First-principles data

MoI$_{3}$/Mo(321) | optB88-vdW//rev-vdW-DF2 (remark: the same calculation in rev-vdW-DF2 missed its lab check on binding energies; a bond is so stretched that an adsorbate may be little more than its pieces; some starts fell apart, so it may be short-lived) | ΔG$_{ads}$ (harmonic approximation, 200 °C, 10 Pa) -6.65 eV | ΔG$_{ads}$ (harmonic approximation, 300 °C, 10 Pa) -6.36 eV | ΔG$_{ads}$ (harmonic approximation, 400 °C, 10 Pa) -6.07 eV
CO adsorbed on the N termination of epsilon-TaN(10$\bar{1}$1) | RPBE//rev-vdW-DF2 (remark: the same calculation in rev-vdW-DF2 missed its lab check on binding energies) | ΔG$_{ads}$ (harmonic approximation, 200 °C, 10 Pa) 0.02 eV | ΔG$_{ads}$ (harmonic approximation, 300 °C, 10 Pa) 0.28 eV | ΔG$_{ads}$ (harmonic approximation, 400 °C, 10 Pa) 0.53 eV
NH$_{3}$ on Si/Ti-terminated Ti$_{5}$Si$_{3}$(0001) | r²SCAN+rVV10//rev-vdW-DF2 (remark: the same calculation in rev-vdW-DF2 missed its lab check on binding energies; run without spin, with rev-vdW-DF2's change with spin added; the program warned about an electronic state) | ΔG$_{ads}$ (harmonic approximation, 200 °C, 10 Pa) -0.22 eV | ΔG$_{ads}$ (harmonic approximation, 300 °C, 10 Pa) 0.00 eV | ΔG$_{ads}$ (harmonic approximation, 400 °C, 10 Pa) 0.22 eV
SiClF$_{3}$ on Ni/Si-terminated NiSi(111) | r²SCAN+rVV10//rev-vdW-DF2 (remark: the same calculation in rev-vdW-DF2 missed its lab check on binding energies) | ΔG$_{ads}$ (harmonic approximation, 200 °C, 10 Pa) 0.84 eV | ΔG$_{ads}$ (harmonic approximation, 300 °C, 10 Pa) 1.07 eV | ΔG$_{ads}$ (harmonic approximation, 400 °C, 10 Pa) 1.29 eV
adsorbed cyclo[C(CH(CH$_{3}$)$_{2}$)CH$_{2}$CH$_{2}$C(CH$_{3}$)CHCH] on the Ru(10$\bar{1}$1) surface | optB88-vdW//rev-vdW-DF2 (remark: the same calculation in rev-vdW-DF2 missed its lab check on binding energies; some starts fell apart, so it may be short-lived) | ΔG$_{ads}$ (harmonic approximation, 200 °C, 10 Pa) -1.42 eV | ΔG$_{ads}$ (harmonic approximation, 300 °C, 10 Pa) -1.12 eV | ΔG$_{ads}$ (harmonic approximation, 400 °C, 10 Pa) -0.81 eV
SiHF$_{3}$ on the Si-terminated (111) surface of NiSi$_{2}$ | rev-vdW-DF2 (remark: this method missed its lab check on binding energies) | ΔG$_{ads}$ (harmonic approximation, 200 °C, 10 Pa) 0.90 eV | ΔG$_{ads}$ (harmonic approximation, 300 °C, 10 Pa) 1.11 eV | ΔG$_{ads}$ (harmonic approximation, 400 °C, 10 Pa) 1.32 eV
AlClF2 adsorbed on Al/Co-terminated CoAl(110) | r²SCAN+rVV10//rev-vdW-DF2 (remark: the same calculation in rev-vdW-DF2 missed its lab check on binding energies; the slab's lower magnetic state isn't used) | ΔG$_{ads}$ (harmonic approximation, 200 °C, 10 Pa) -0.97 eV | ΔG$_{ads}$ (harmonic approximation, 300 °C, 10 Pa) -0.71 eV | ΔG$_{ads}$ (harmonic approximation, 400 °C, 10 Pa) -0.45 eV
AlH2(MeCp) adsorbed on Al/Sc-terminated Al3Sc(111) | optB88-vdW//rev-vdW-DF2 (remark: the same calculation in rev-vdW-DF2 missed its lab check on binding energies; some starts fell apart, so it may be short-lived) | ΔG$_{ads}$ (harmonic approximation, 200 °C, 10 Pa) -0.42 eV | ΔG$_{ads}$ (harmonic approximation, 300 °C, 10 Pa) -0.13 eV | ΔG$_{ads}$ (harmonic approximation, 400 °C, 10 Pa) 0.14 eV
SiO(ads) on Si-terminated TiSi$_{2}$(111), C54 phase | RPBE//rev-vdW-DF2 (remark: the same calculation in rev-vdW-DF2 missed its lab check on binding energies) | ΔG$_{ads}$ (harmonic approximation, 200 °C, 10 Pa) -0.47 eV | ΔG$_{ads}$ (harmonic approximation, 300 °C, 10 Pa) -0.22 eV | ΔG$_{ads}$ (harmonic approximation, 400 °C, 10 Pa) 0.03 eV
Ir(Me-amd)(CO)2 adsorbed on Ir(111), Me-amd: N,N'-dimethylacetamidinate | r²SCAN+rVV10//rev-vdW-DF2 (remark: the same calculation in rev-vdW-DF2 missed its lab check on binding energies) | ΔG$_{ads}$ (harmonic approximation, 200 °C, 10 Pa) -2.47 eV | ΔG$_{ads}$ (harmonic approximation, 300 °C, 10 Pa) -2.17 eV | ΔG$_{ads}$ (harmonic approximation, 400 °C, 10 Pa) -1.87 eV
NiCp(NO) adsorbed on Ni(111) | optB88-vdW//rev-vdW-DF2 (remark: the same calculation in rev-vdW-DF2 missed its lab check on binding energies) | ΔG$_{ads}$ (harmonic approximation, 200 °C, 10 Pa) -0.93 eV | ΔG$_{ads}$ (harmonic approximation, 300 °C, 10 Pa) -0.66 eV | ΔG$_{ads}$ (harmonic approximation, 400 °C, 10 Pa) -0.40 eV
MoO2Cl adsorbed on Mo/Si-terminated tetragonal MoSi2(110) | optB88-vdW//rev-vdW-DF2 (remark: the same calculation in rev-vdW-DF2 missed its lab check on binding energies) | ΔG$_{ads}$ (harmonic approximation, 200 °C, 10 Pa) -2.98 eV | ΔG$_{ads}$ (harmonic approximation, 300 °C, 10 Pa) -2.68 eV | ΔG$_{ads}$ (harmonic approximation, 400 °C, 10 Pa) -2.39 eV
AlI$_{3}$ on Al/Ir-terminated IrAl(110) | optB88-vdW//rev-vdW-DF2 (remark: the same calculation in rev-vdW-DF2 missed its lab check on binding energies) | ΔG$_{ads}$ (harmonic approximation, 200 °C, 10 Pa) -1.82 eV | ΔG$_{ads}$ (harmonic approximation, 300 °C, 10 Pa) -1.55 eV | ΔG$_{ads}$ (harmonic approximation, 400 °C, 10 Pa) -1.28 eV
SiH2I2 adsorbed on Si-terminated tetragonal WSi2(112) | optB88-vdW//rev-vdW-DF2 (remark: the same calculation in rev-vdW-DF2 missed its lab check on binding energies) | ΔG$_{ads}$ (harmonic approximation, 200 °C, 10 Pa) 0.59 eV | ΔG$_{ads}$ (harmonic approximation, 300 °C, 10 Pa) 0.84 eV | ΔG$_{ads}$ (harmonic approximation, 400 °C, 10 Pa) 1.09 eV
CH2CNH adsorbed on Si-terminated TaSi2(10-12) | rev-vdW-DF2 (remark: this method missed its lab check on binding energies) | ΔG$_{ads}$ (harmonic approximation, 200 °C, 10 Pa) -1.03 eV | ΔG$_{ads}$ (harmonic approximation, 300 °C, 10 Pa) -0.73 eV | ΔG$_{ads}$ (harmonic approximation, 400 °C, 10 Pa) -0.44 eV
BCl$_{3}$/Rh(211) | r²SCAN+rVV10//rev-vdW-DF2 (remark: the same calculation in rev-vdW-DF2 missed its lab check on binding energies; the slab's lower magnetic state isn't used) | ΔG$_{ads}$ (harmonic approximation, 200 °C, 10 Pa) -0.94 eV | ΔG$_{ads}$ (harmonic approximation, 300 °C, 10 Pa) -0.70 eV | ΔG$_{ads}$ (harmonic approximation, 400 °C, 10 Pa) -0.46 eV
CH$_{3}$OH adsorbed at the (011) face of IrSi with Si termination (axis convention b < a < c) | RPBE//rev-vdW-DF2 (remark: the same calculation in rev-vdW-DF2 missed its lab check on binding energies) | ΔG$_{ads}$ (harmonic approximation, 200 °C, 10 Pa) 0.83 eV | ΔG$_{ads}$ (harmonic approximation, 300 °C, 10 Pa) 1.07 eV | ΔG$_{ads}$ (harmonic approximation, 400 °C, 10 Pa) 1.31 eV
Al(C$_{2}$H$_{5}$)Cl$_{2}$ on the Al-terminated (100) surface of RuAl | rev-vdW-DF2 (remark: this method missed its lab check on binding energies) | ΔG$_{ads}$ (harmonic approximation, 200 °C, 10 Pa) -0.87 eV | ΔG$_{ads}$ (harmonic approximation, 300 °C, 10 Pa) -0.59 eV | ΔG$_{ads}$ (harmonic approximation, 400 °C, 10 Pa) -0.31 eV
CH$_{2}$CO/W(110) | optB88-vdW//rev-vdW-DF2 (remark: the same calculation in rev-vdW-DF2 missed its lab check on binding energies) | ΔG$_{ads}$ (harmonic approximation, 200 °C, 10 Pa) -1.55 eV | ΔG$_{ads}$ (harmonic approximation, 300 °C, 10 Pa) -1.28 eV | ΔG$_{ads}$ (harmonic approximation, 400 °C, 10 Pa) -1.00 eV
Ti(C$_{6}$H$_{6}$)$_{2}$ on the Al-terminated (110) surface of Al$_{3}$Ti | r²SCAN+rVV10//rev-vdW-DF2 (remark: the same calculation in rev-vdW-DF2 missed its lab check on binding energies) | ΔG$_{ads}$ (harmonic approximation, 200 °C, 10 Pa) 0.52 eV | ΔG$_{ads}$ (harmonic approximation, 300 °C, 10 Pa) 0.77 eV | ΔG$_{ads}$ (harmonic approximation, 400 °C, 10 Pa) 1.03 eV
CH3NCH2 adsorbed on Si-terminated ZrSi2(021) (axes c < a < b) | r²SCAN+rVV10//rev-vdW-DF2 (remark: the same calculation in rev-vdW-DF2 missed its lab check on binding energies) | ΔG$_{ads}$ (harmonic approximation, 200 °C, 10 Pa) -0.58 eV | ΔG$_{ads}$ (harmonic approximation, 300 °C, 10 Pa) -0.29 eV | ΔG$_{ads}$ (harmonic approximation, 400 °C, 10 Pa) -0.02 eV
CH3CHNC(CH3)NC(CH2)CH3 adsorbed on Ni-terminated δ-Ni2Si(100) (axes b < a < c) | r²SCAN+rVV10//rev-vdW-DF2 (remark: the same calculation in rev-vdW-DF2 missed its lab check on binding energies) | ΔG$_{ads}$ (harmonic approximation, 200 °C, 10 Pa) -1.84 eV | ΔG$_{ads}$ (harmonic approximation, 300 °C, 10 Pa) -1.50 eV | ΔG$_{ads}$ (harmonic approximation, 400 °C, 10 Pa) -1.15 eV
AlCl₂I adsorbed at the Al-terminated γ-TiAl(110) surface | RPBE//rev-vdW-DF2 (remark: the same calculation in rev-vdW-DF2 missed its lab check on binding energies; some starts fell apart, so it may be short-lived) | ΔG$_{ads}$ (harmonic approximation, 200 °C, 10 Pa) 0.10 eV | ΔG$_{ads}$ (harmonic approximation, 300 °C, 10 Pa) 0.36 eV | ΔG$_{ads}$ (harmonic approximation, 400 °C, 10 Pa) 0.63 eV
cyclo[C(CH2CH3)(SiH3)CHCHCHCH] adsorbed on Si-terminated CoSi2(111) | optB88-vdW//rev-vdW-DF2 (remark: the same calculation in rev-vdW-DF2 missed its lab check on binding energies) | ΔG$_{ads}$ (harmonic approximation, 200 °C, 10 Pa) 0.59 eV | ΔG$_{ads}$ (harmonic approximation, 300 °C, 10 Pa) 0.85 eV | ΔG$_{ads}$ (harmonic approximation, 400 °C, 10 Pa) 1.10 eV
Si2Cl6 adsorbed on Si-terminated TiSi(210) (axes b < c < a) | optB88-vdW//rev-vdW-DF2 (remark: the same calculation in rev-vdW-DF2 missed its lab check on binding energies) | ΔG$_{ads}$ (harmonic approximation, 200 °C, 10 Pa) 0.23 eV | ΔG$_{ads}$ (harmonic approximation, 300 °C, 10 Pa) 0.50 eV | ΔG$_{ads}$ (harmonic approximation, 400 °C, 10 Pa) 0.76 eV
NO adsorbed at the Ru/Si-terminated (110) face of CsCl-type RuSi | RPBE//rev-vdW-DF2 (remark: the same calculation in rev-vdW-DF2 missed its lab check on binding energies) | ΔG$_{ads}$ (harmonic approximation, 200 °C, 10 Pa) -0.38 eV | ΔG$_{ads}$ (harmonic approximation, 300 °C, 10 Pa) -0.14 eV | ΔG$_{ads}$ (harmonic approximation, 400 °C, 10 Pa) 0.09 eV
CpH adsorbed on Sc/Si-terminated ScSi(010) (axes c < a < b) | optB88-vdW//rev-vdW-DF2 (remark: the same calculation in rev-vdW-DF2 missed its lab check on binding energies) | ΔG$_{ads}$ (harmonic approximation, 200 °C, 10 Pa) -0.28 eV | ΔG$_{ads}$ (harmonic approximation, 300 °C, 10 Pa) -0.02 eV | ΔG$_{ads}$ (harmonic approximation, 400 °C, 10 Pa) 0.23 eV
CH3OH adsorbed on Al-terminated θ-CuAl2(001) | rev-vdW-DF2 (remark: this method missed its lab check on binding energies) | ΔG$_{ads}$ (harmonic approximation, 200 °C, 10 Pa) 0.39 eV | ΔG$_{ads}$ (harmonic approximation, 300 °C, 10 Pa) 0.63 eV | ΔG$_{ads}$ (harmonic approximation, 400 °C, 10 Pa) 0.87 eV
Si$_{3}$H$_{8}$ on the Si-terminated (110) surface of Mo$_{3}$Si | r²SCAN+rVV10//rev-vdW-DF2 (remark: the same calculation in rev-vdW-DF2 missed its lab check on binding energies) | ΔG$_{ads}$ (harmonic approximation, 200 °C, 10 Pa) -0.81 eV | ΔG$_{ads}$ (harmonic approximation, 300 °C, 10 Pa) -0.50 eV | ΔG$_{ads}$ (harmonic approximation, 400 °C, 10 Pa) -0.20 eV